- (0001)-oriented α-gallia surface [R3̄c, no. 167], 13.4 Å thick film: HSE06@PBE computed minimum vertical band gap 4.556 eV; vs experimental value: bulk Ga2O3 (α (corundum), R-3c): smallest direct gap 5.3 eV